Computed values

formula & space group & system & functional & volume [Å³ per atom] \\
\hline
GaBN2 & P3m1, trigonal & under biaxial strain of -0.8% in the (0001) plane & DFT (PBEsol) & 8.4 \\
YScAuGa & F-43m, cubic & - & PET-OMAD-S (machine-learned potential) & 20.5 \\
Sn3As4 & P63/m, hexagonal & - & DFT-LDA & 30.5 \\
CdZn3S4 & P3m1, trigonal & under biaxial strain of +3% in the (0001) plane & PET-OMat-S+D3(BJ) (machine-learned potential) & 21.6 \\